Calculated properties

Formula & Case & Theory & Remark & Ground-state charge state in the p-type limit (EF at the Si VBM) [e] & Stable charge q with the Fermi energy at the bottom of the Si conduction band [e] \\
\hline
O_3≡Si• defect near the SiO2/Si(110) interface (model 2) & in the amorphous SiO2, 3.5 Å away from interface 1 & HISS & one site in one model; shallow levels aren't counted & 1 & 0.00 \\
an O vacancy near the interface of HfO2/SiO2 on Si(001) & 1.1 Å into the amorphous HfO2 from interface 2, the first interface of SiO2 with HfO2, at a site bonded to 3 Hf & r2SCAN meta-GGA & one site in one model; shallow levels aren't counted; a lower structure may be missing & 2 & 0.00 \\
an N vacancy near the interface of Si3N4 on Si(111) & 1.2 Å into the amorphous Si3N4 from interface 2, at a site bonded to 3 Si & HISS & one site in one model; shallow levels aren't counted & 1 & -1 \\
a regular Si-Si bond with added F near the interface of Si4O5N2 on Si(001) & 1.0 Å into the Si from interface 1 & r2SCAN meta-GGA & one site in one model; shallow levels aren't counted; the defect moves or rebonds away from this site & 1 & 0.00 \\
B substituting for the Si atom at a dangling-bond site (three Si back bonds) near the HfO2/Si(001) interface & in the silicon, 0.6 Å away from interface 1 with HfO2, top (001) face & HISS & one site in one model; shallow levels aren't counted & 0.00 & -1 \\
near-interface Si dangling bond with three Si back-bonds at Al2O3/Si(001) & depth 0.6 Å in the Si, lower (001) face against Al2O3, interface 2 & r2SCAN meta-GGA & one site in one model; shallow levels aren't counted & 0.00 & -1 \\